Task: estimate the rev-vdW-DF2 result for the reaction SiCl2OCH(CH3)2* → SiClOCH(CH3)2* + Cl* on Si/Ti-terminated Ti5Si3(0001) (remark: the program warned about an electronic state; further bonds break past the saddle).
Answer: Si-Cl distance in the transition state (breaking bond) 3.42 Å, magnitude of the transition state's imaginary frequency (rigid slab) 40 cm-1, net Bader charge on the adsorbate in the transition state -1.12 e and zero-point correction to the forward barrier -0.03 eV

Task: estimate the r²SCAN+rVV10//rev-vdW-DF2 result for the reaction MoNBr3* → MoNBr2* + Br* on Mo/N-terminated β-Mo2N(001) (remark: the same calculation in rev-vdW-DF2 missed its lab check).
Answer: activation barrier from the adsorbed reactant 0.03 eV

Q: What does RPBE on rescaled r²SCAN geometries give for a free-standing 0.66 nm thick (112) film of niobium monophosphide [#109] (6 atomic layers thick, inequivalent surfaces, Nb-terminated top covered by an ordered oxygen overlayer at 3.4 atoms nm⁻²)?
A: The density of states at the Fermi level (per atom of the conductor) is 0.574 states/(eV atom).

Task: estimate the r2SCAN result for the arsenic vacancy with 2 added hydrogen atoms near the interface of Al2O3 on Ga-terminated GaAs(001) (1.7 Å from interface 1 into the GaAs, whose upper (001) face is cation-terminated and abuts Al2O3) (remark: one site in one model; the defect moves or rebonds away from this site; includes a wider rearrangement of the stack; a lower state of another sort isn't counted; not checked against measurements).
Answer: binding energy (positive if bound) relative to 2 separate atoms of interstitial H 8.1 Å into the GaAs (Fermi level at the VBM of GaAs) 2.52 eV and binding energy (positive if bound) relative to 2 separate atoms of interstitial H 8.1 Å into the GaAs (Fermi level at mid-gap of GaAs) 3.95 eV

Task: estimate the r²SCAN with semicore states result for a Ga atom (bonded to 4 O at 1.83 to 1.91 Å) (the 2nd highest in coupling of 3 such) in a-In–Ga–Zn–O with cation ratio In:Ga:Zn = 1:4:1 (pristine structure from quench run 8) (remark: such values missed their lab check; a learned potential made the glass).
Answer: quadrupole coupling C_Q of ⁷¹Ga 11.2 MHz

Q: What does HSE06 give for a complex of an aluminum-on-zirconium substitution and a scandium-on-hafnium substitution in ordered Hf0.5Zr0.5O2 [#7] (polar orthorhombic phase, Hf and Zr in alternate (001) planes, charge -1, spin 1/2, about C1 symmetry, nucleus: Hf with 7 O at 2.02 to 2.28 Å, 3.22 Å from the atom with the most spin) (remark: this charge is never the stable one; the isotropic part lacks core polarization)?
A: The isotropic ¹⁷⁷Hf hyperfine coupling a is -2.34 MHz and the axial ¹⁷⁷Hf hyperfine coupling b (A∥ = a + 2b) is 0.05 MHz.

Task: estimate the r²SCAN ΔSCF on r²SCAN+rVV10 geometries result for a surface W atom (bonded to 10 W, and to Cl of the adsorbate; level with the adsorbate-free surface's top heavy atom; one of 8 alike) beside reacted SnCl4 (split into Sn (on W) and 4 × Cl (on W)) on bare W(110) (coverage 0.88 per nm²) (remark: its lab check passed, but had no case like this; other products may be lower).
Answer: core-level W 4f7/2 binding energy (from the Fermi level, calibrated to one measured line) 31.26 eV, core-level W 4f7/2 binding-energy shift (relative to the substrate's own line) -0.13 eV, initial-state part of the W 4f7/2 shift (relative to the substrate's own line) 0.01 eV and final-state (screening) part of the W 4f7/2 shift (relative to the substrate's own line) -0.14 eV

Task: estimate the LAK on r²SCAN geometries result for an O atom (bonded to 3 In and 1 Zn; 3.25 Å from the defect) at an O vacancy holding two H (charge 0; as two H on metals; the missing O was bonded to 2 In and 1 Ga; nearest metals In at 1.8 Å, In at 2.1 Å, Ga at 2.9 Å, In at 3.2 Å and In at 3.5 Å) in a-In–Ga–Zn–O with cation ratio In:Ga:Zn = 10:1:1 (remark: such values missed their lab check; a learned potential made the glass).
Answer: quadrupole coupling C_Q of ¹⁷O -1.75 MHz

Q: What does rev-vdW-DF2 give for a bilayer of GaSe-type Ga2SSe (S-Ga-Ga-Se from the bottom) on H-MoTe2 in AbA AbbA stacking (sites labeled bottom to top, uppercase for anions and lowercase for cations, strained to the same lattice parameter) (remark: not checked against measurements; sensitive to the choice of valence shells)?
A: The energy relative to AbA BccB stacking is 77.85 meV per unit cell and the interlayer spacing between the facing atomic planes is 3.941 Å.

Q: What does r²SCAN on HSE06 geometries give for a complex of an indium-on-hafnium substitution and a lutetium-on-hafnium substitution in m-hafnium(IV) oxide (charge -1, spin 1/2, about C1 symmetry, nucleus: Lu with 7 O at 2.15 to 2.30 Å, part of the defect, 2.23 Å from the atom with the most spin) (remark: this charge is never the stable one)?
A: The net spin on the atom (in its Voronoi cell) is 0.008 electrons.

Task: estimate the RPBE ΔSCF on r²SCAN+rVV10 geometries result for a Ta atom (in Cl4Ta; bonded to 4 Cl, and to N of the surface) of the adsorbed product of the step TaCl5 → TaCl4* + Cl* on clean (100) surface of TiN (areal coverage of 0.86 per square nanometer) (remark: its lab check passed, but had no case like this; its calibration, in a metal, may not carry over; the product may have lower forms; less sure for a transition metal in a compound).
Answer: core-level Ta 4f7/2 binding energy (from the Fermi level, calibrated to one measured line) 23.76 eV

Task: estimate the HSE06 result for an added C atom (bonded to 4 C at 1.66 to 1.73 Å; 2.0 Å into the 4H-SiC from the interface) at C on Si's site (charge 0; 2.0 Å into the 4H-SiC from the interface) in a stack of SiO2 layer on the 4H-SiC(1-100) surface (remark: one small model of the interface).
Answer: intrinsic-atomic-orbital (IAO) charge of C (ground state) 0.10 e

Task: estimate the r2SCAN result for an extra Y atom in amorphous SiO2 with one OH group to six Si (charge +3, mean over cells' lowest sites) (remark: this method missed its lab check; the glass is a bond-switching model).
Answer: distance from Y to its nearest atom 2.28 Å

Q: What does r²SCAN molecular dynamics give for one impact of a neutral 50 eV Ar atom on amorphous Si3N4 bearing fluorine and NH in a rearranged geometry (incident 30° off normal, on a line 1.59 Å from H 1.0 Å below the top and 1.66 Å from N 1.8 Å below the top, slab at 0 K, depth measured down from the highest host atom, negative above it) (remark: one trajectory, not a mean; a learned potential made the glass)?
A: The gain in potential energy (at 27.5 fs) is 19.83 eV, the gain in potential energy (at 28.8 fs) is 21.97 eV, the gain in potential energy (at 101.9 fs) is 29.79 eV, the gain in potential energy (at 247.8 fs) is 20.88 eV, the gain in potential energy (at 369.3 fs) is 18.71 eV and the gain in potential energy (at 531.3 fs) is 15.90 eV.

Task: estimate the optB88-vdW//rev-vdW-DF2 result for the reaction Mo(N(CH3)2)4* + H* → Mo(N(CH3)2)3* + HN(CH3)2* on Si-terminated tetragonal MoSi2(112) (remark: this method puts whole depositions too far uphill).
Answer: reaction energy (each species adsorbed separately) -1.88 eV

Task: estimate the rev-vdW-DF2 result for gaseous Ru(C15H19)2 (C15H19 has SMILES CC(C)c1c[c-](C(C)C)c2ccccc12) (from the crystal with space group P21/c, 4 formula units per primitive cell, hypothetical packing copied from the Fe analogue).
Answer: dipole moment 0.56 D and mean Ru-C bond length 2.203 Å

Task: estimate the rev-vdW-DF2 result for the band of the C-C stretch of CH2 bonded to two C (mixed with the skeletal bend at CH2 bonded to two C; C-C stretch of CH2 bonded to C and N; one mode per cell) at the reacting site after the step O-H* + SiMe3(NC4H8) → O-SiMe2(NC4H8)* + CH4 on Q³ α-cristobalite SiO2(101) surface (4.9 SiOH nm⁻²) (simulation cell of 1.6 nm²) (remark: the product may have lower forms).
Answer: mean length of the stretching bonds 1.552 Å

Q: What does HSE06 on r²SCAN geometries give for an O atom (bonded to 2 In and 2 Zn; 3.28 Å from the defect) at an O vacancy with one H 3.2 Å away (charge -1; as H on metal; the missing O was bonded to 3 In and 1 Ga; the metals nearest to the vacant site are Zn at 1.4 Å, In at 1.8 Å, In at 2.3 Å, Ga at 3.0 Å and Ga at 3.5 Å) in reduced-density amorphous InGaZnO4 (ρ = 5.53 g cm⁻³) (remark: such values missed their lab check; a learned potential made the glass; metals trap two of the electrons, and in HSE06 such forms are almost never as stable as charge +1; includes a lasting rearrangement of the glass)?
A: The quadrupole coupling C_Q of ¹⁷O is 2.88 MHz.

Q: What does HSE06 on r²SCAN+rVV10 geometries give for Zn-Si co-doped wurtzite GaN with 16.7% Zn and 16.7% Si on the cation sites (ε = +2% (biaxial), (0001) film, Ga32Zn8Si8N48 SQS supercell, collective wurtzite-to-wurtzite inversion via the layered-hexagonal geometry) (remark: not checked against measurements)?
A: The switching barrier is 487.9 meV per formula unit.

Task: estimate the r²SCAN+rVV10 result for the reaction AsH3(g) + CH3* → AsH2* + CH4(g) (exchange with a surface group; the molecule's H atom bonds to the surface group's C atom, and the rest of the molecule stays on the surface) at a surface In atom on otherwise bare InSb(110) (with an H-terminated Sb neighbour, 1.80 nm² supercell).
Answer: zero-point correction to the activation barrier (from the adsorbed state) -0.07 eV, zero-point correction to the transition-state energy (relative to the separated reactants) -0.02 eV, zero-point correction to the adsorption energy before reaction 0.05 eV and zero-point correction to the reaction energy (from the separated reactants to the separated products) 0.08 eV

Q: What does r2SCAN give for an extra Sn atom in amorphous LaAlO3 (charge +3, mean over cells' lowest sites) (remark: a learned potential made the glass)?
A: The Bader charge of Sn is 1.89 e and the net spin moment is 1 μB.

Q: What does LAK on r²SCAN geometries give for an O atom (bonded to 2 Ga and 2 Zn; 2.65 Å from the defect) at interstitial H (charge +1; as a hydroxyl; nearest metals Zn at 2.4 Å, Zn at 2.4 Å, In at 2.5 Å, In at 2.6 Å and Ga at 2.7 Å) in a-In–Ga–Zn–O with cation ratio In:Ga:Zn = 2:1:2 (remark: such values missed their lab check; a learned potential made the glass)?
A: The quadrupole coupling C_Q of ¹⁷O is -2.83 MHz.

Task: estimate the binary-encounter-Bethe (BEB) theory on G0W0 levels//ωB97X-D3(BJ) result for gaseous SiCl2(OH)2 (name: dichlorodihydroxysilane) (remark: not checked against measurements).
Answer: total electron-impact ionization cross section at 12 eV 0.00583 Å², total electron-impact ionization cross section at 15 eV 1.09 Å², total electron-impact ionization cross section at 20 eV 3.85 Å², total electron-impact ionization cross section at 30 eV 8.01 Å², total electron-impact ionization cross section at 50 eV 11.7 Å² and total electron-impact ionization cross section at 70 eV 12.6 Å²

Q: What does BEEF-vdW on rev-vdW-DF2 geometries give for an ordered monolayer of the alcohol C10H5F17O (R-OH → RO* + H*, R = 1H,1H,2H,2H-perfluorodecyl, H* on a surface anion) on clean monoclinic ZrO2(-111) (surface density 3.38 molecules per nm², 3 in each cell) (remark: not checked against measurements; protons moved, so the layer isn't quite the equation's product)?
A: The reaction energy per molecule (from the uncoated surface and the gas, negative if favourable) is -1.72 eV.